First-principles data

- ZnPb3O4 [Amm2, No. 38]: GW (G₀W₀@r2SCAN) theoretical direct band gap 1.204 eV, median optical transition energy 5.503 eV
- Cd4SSe2Te [P-4m2, No. 115]: HSE06 theoretical direct band gap 1.353 eV
- Ba2BiO3F [P4/nmm, No. 129]: HSE06 theoretical direct band gap 1.894 eV
- Ga2S3 [I4_1md, No. 109], +1% uniaxial strain along [001]: PBEsol+D3 theoretical direct band gap 2.614 eV; vs lab value: unstrained Ga2S3 (Cc): band gap = 2.8 eV